DFT results

Within MACE-MPA-0 (machine-learned potential), a Ga_Al center in MoAlB MAB phase (substituted fraction x = 1/10) is found to have a ΔE_sub of 0.55 eV.